[r2SCAN] ScTi₂Se₄ (space group C2/m): formation enthalpy = -1.55 eV/atom
[r2SCAN] MnFe₂Rh (space group I4̄m2): average QTAIM atomic volume of Mn = 10.9 Å^3, average QTAIM atomic volume of Fe = 11.8 Å^3, average QTAIM atomic volume of Rh = 17.3 Å^3
[r2SCAN+U+rVV10] RbNa₂MnBr₆ (space group P1): μ_Mn = 4.00 μ_B
[r2SCAN] Sc3Rh2Sn (space group P4/mmm): density of electronic states at εF = 0.38 per eV per atom
[r2SCAN] TiPd3Be2 (space group P4/mmm): density of electronic states at εF = 0.28 per eV per atom
[r2SCAN] SmHP4O12 (space group P-1): Vzz at the H nucleus = 2.95 ×10²¹ V/m², asymmetry parameter η of the H EFG tensor = 0.12, absolute value of the nuclear quadrupole coupling constant of hydrogen = 0.204 MHz, highest-frequency H NQR line = 0.159 MHz
[r2SCAN] K₂FeIO₆ (space group Fm3̄m): maximum local spin magnetic moment μ_spin within a sphere = 3.86 μ_B
[r2SCAN] GdYAg₂Se₄ (space group Cmm2): hole eff. mass (c direction) = 0.58 mₑ, m*h,a = 0.60 mₑ, hole effective mass along the b axis = 0.63 mₑ
[r2SCAN] HfPt4Zn2Ga (space group P4/mmm): shortest Pt–Ga bond length = 2.70 Å, shortest Pt–Zn bond length = 2.70 Å, shortest Hf–Pt bond length = 2.75 Å
[HSE06] Na₃OsO₅ (space group P3₁21): calculated minimum direct band gap = 1.99 eV
[r2SCAN+U] VF₃ (space group P2₁/c): me*[010] = 8.4 mₑ, effective electron mass at 3° to the c direction = 9.3 mₑ
[r2SCAN] HoVB₄ (space group Pbam): density of electronic states at εF = 0.17 per eV per atom
[r2SCAN] BaCa₂(AsO₄)₂ (space group R3̄): ab-plane effective electron mass = 0.47 mₑ, electron effective mass along the c axis = 0.46 mₑ
[r2SCAN] Sc2HfPt2 (space group P4/mbm): Drude plasma frequency = 2.91 eV, root-mean-square Fermi velocity = 2.71 ×10⁵ m/s, ρ0λ product = 16.7 ×10⁻¹⁶ Ω m², minimum plasma energy ħω_p = 2.72 eV, Drude plasma energy (maximum over directions) = 3.24 eV, ρ × λ (best axis) = 13.5 ×10⁻¹⁶ Ω m²
[r2SCAN+U+rVV10] CsMnInCl₄ (space group P2₁/m): electron effective mass = 1.10 mₑ
[r2SCAN+rVV10] K₃CePr₂Se₆ (space group C2/m) (remark: 4f levels left out): calculated minimum direct band gap = 0.85 eV